When MoTa₂S₅Se (Cm, #8) is calculated with rVV10, the average volume per atom is 19.9 A^3/atom.
When a neutral Bi-on-Se antisite (next to 6 Ba) in Ba2Bi2Se5 (P-3m1) (36-atom cell) is calculated with LDA, the total spin moment ms of the cell is 0.919 Bohr magnetons.
We ran HSEsol on the (010) surface of VBaS₃ (Cmc2₁, #36) (5.7 Å film) and found that its net magnetization is 0.20 Bohr magnetons per atom.
We ran HSE06 on the (110) surface of Au₃LaSr (Cmcm, #63) (7.9 Å film) (remark: doubtful) and found that its work function is 2.79 eV.
We ran r2SCAN+D3(BJ)-ATM on the point defect V_Cu× in CuYSi (P6₃/mmc, #194) (24-atom cell) and found that its mean density of states in a window of roughly ±0.4 eV centred on EF is 0.369 states/eV per atom.
When the point defect Al_Sn in a sheet of SnWS₄ (1 in 6) is calculated with r2SCAN (remark: doubtful: the cells may differ in a second way, such as a distortion that only some of them made, so their differences needn't come from the stated change), the a is 3.332 Å, the cell parameter along the b axis is 6.321 Å, the vertical distance between the top and bottom atoms is 3.666 Å and the relative change in area per atom is -0.531 %.
We ran r2SCAN on the point defect V_Ag× in AgPd₃Hf₂ (P4mm, #99) (24-atom cell) and found that its mean outward NN displacement Δr around the defect is -0.044 Å and its maximum host-atom displacement is 0.046 Å.
We ran r2SCAN on the point defect Ga_Sc× in GaAuSc (P6₃/mmc, #194) (36-atom cell) and found that its mean density of states in a window of roughly ±0.4 eV centred on EF is 0.479 states/eV per atom.
We ran SG4 on the (100) surface of ZrRhCuSi2 (I-4m2) (3.7 Å film) and found that its calculated Eg is 0.00 eV.
When a neutral H interstitial in LaHS2 (P21/m) (32-atom cell) is calculated with HSE06, the calculated max. energy gap near EF is 3.071 eV and the calculated E_LUMO − E_HOMO is 0.000 eV.
When the point defect Vac_Ge× in VTaGe (P4/nmm, #129) (24-atom cell, from the pure elements) is calculated with BEEF-vdW (remark: doubtful: it includes the strain energy of another functional's geometry), the E_f is 2.84 eV.
We ran PBEsol on ordered InP₀.₂₅As₀.₇₅ (R3̄m, #166) and found that its mean density of states in a window of roughly ±0.2 eV centred on EF is 0.558 states/eV per atom, its GH is 28.70 GPa, its Hill-averaged Young's modulus is 76.29 GPa, its elastic stiffness c11 is 112.1 GPa, its elastic stiffness c12 is 49.23 GPa and its elastic stiffness c13 is 62.45 GPa.
When the point defect Au_Cu (site 1 of 2) in Cu₃CoSc₄ (P4/mmm, #123) (1 in 12) is calculated with PBEsol (remark: doubtful), the total spin moment ms of the cell is 1.408 Bohr magnetons.
When Ge substituting for Al (site 2 of 2) in HgAl2S4 (I-4) (1 in 16) is calculated with PBEsol (remark: doubtful: the moment doesn't fit the electron count, so bands are partly filled on this k-mesh), the total spin moment ms of the cell is 0.881 Bohr magnetons and the largest atomic spin magnetic moment is 0.164 Bohr magnetons.
We ran HSEsol on the (112̄0) surface of Al₄NiRh₂ (R3̄m, #166) (10.3 Å film) and found that its mean density of states in a window of roughly ±0.2 eV centred on EF is 0.328 states/eV per atom.
We ran WC on ordered Ba₀.₅Ca₀.₅Au₅ (Pmmm, #47) and found that its mean density of states in a window of roughly ±0.4 eV centred on EF is 0.352 states/eV per atom.